gallium aluminum antimonide GaAl3Sb4 (space group P-43m) | r2SCAN+rVV10 and r2SCAN | strongest infrared line wavenumber: 313 cm^-1 | integrated molar absorption coefficient of the strongest IR band: 988 km/mol | sum of IR intensities: 1495 km/mol | highest infrared-active longitudinal optical mode frequency: 341 cm^-1
BiSb7Te12 (space group C2/m) | r2SCAN+rVV10 | average on-site force constant of Bi: 71 N/m | average on-site force constant of Sb: 67 N/m | average on-site force constant of Te: 65 N/m
strontium iridium oxide Sr3IrO6 (space group R-3) | r²SCAN | calculated direct band gap: 1.05 eV | calculated band gap in the presence of spin-orbit coupling: 0.79 eV
SrGa2P4O14 (space group P-1) | r²SCAN | electron polaron coupling constant α: 3.04 | polaron binding energy for electrons: 172 meV | polaron mass for electrons: 0.95 m₀ | hole polaron coupling constant (Froehlich alpha): 9.82 | mean energy of the longitudinal polar phonons: 54 meV
ordered Ba0.5Sr0.5AgAs (space group P-3m1), holes | HSE06 with spin–orbit coupling | thermoelectric power at 900 K and a carrier density of 1e+18 cm⁻³: 253 μV/K | thermoelectric power at 900 K and a carrier density of 1e+19 cm⁻³: 294 μV/K | thermoelectric power at 900 K and a carrier density of 1e+20 cm⁻³: 145 μV/K
SnMgAsP (space group I2_12_12_1) | r2SCAN and r2SCAN+rVV10 | high-frequency dielectric constant: 8.83 | ε0 − ε∞: 2.44 | real part of the refractive index: 2.97 | n_max − n_min: 0.108 | electronic zero-frequency reflectivity R(0): 0.246 | electronic polarizability: 18.0 Å³ per formula unit
barium tantalum oxide BaTa2O6 (space group Pbam), holes | r2SCAN with spin–orbit coupling | thermoelectric power at 900 K and a carrier density of 1e+18 cm⁻³: 803 μV/K | thermoelectric power at 900 K and a carrier density of 1e+19 cm⁻³: 605 μV/K | thermoelectric power at 900 K and a carrier density of 1e+20 cm⁻³: 407 μV/K | thermoelectric power at 900 K and a carrier density of 1e+21 cm⁻³: 214 μV/K
SiAsSe (space group Pnna) | HSE06 | high-frequency dielectric constant: 7.35 | real part of the refractive index: 2.71 | n_max − n_min: 0.472 | electronic zero-frequency reflectivity R(0): 0.213 | electronic polarizability: 11.9 Å³ per formula unit
Cu2CdGeTe4 (space group I-42m), holes | HSE06 with spin–orbit coupling | thermoelectric power at 900 K and a carrier density of 1e+18 cm⁻³: 8 μV/K | thermoelectric power at 900 K and a carrier density of 1e+19 cm⁻³: 322 μV/K | thermoelectric power at 900 K and a carrier density of 1e+20 cm⁻³: 203 μV/K | thermoelectric power at 900 K and a carrier density of 1e+21 cm⁻³: 82 μV/K
AsPO4 (space group Pnma), at 300 K | r2SCAN+rVV10 | lattice contribution to the thermal conductivity along a within one grain of size 100 nm: 2.0 W m⁻¹ K⁻¹ | lattice thermal conductivity along the b axis within a single 100 nm grain: 5.7 W m⁻¹ K⁻¹ | lattice thermal conductivity along the c axis within a single 100 nm grain: 1.7 W m⁻¹ K⁻¹
AlAgSiSe4 (space group I-4) | r2SCAN and r2SCAN+rVV10 (remark: signs depend on the cell's orientation) | electrooptic constant r41: -2.94 pm/V | electrooptic constant r63: -2.37 pm/V | electrooptic constant r51: 0.25 pm/V | electrooptic constant r13: 0.22 pm/V
Heusler SnMnCo2, Sn 3d level, reference: white tin, in space group 141 | r²SCAN | binding energy relative to the Fermi level: 484.55 eV | BE shift: -0.35 eV | initial-state component of the XPS chemical shift: -0.65 eV | core-hole screening contribution to the binding energy shift: 0.29 eV